Crystal, Symmetry, Method, Ionization energy [eV]
Bi1 F4 Na1(101), No. 123, r²SCAN, 7.45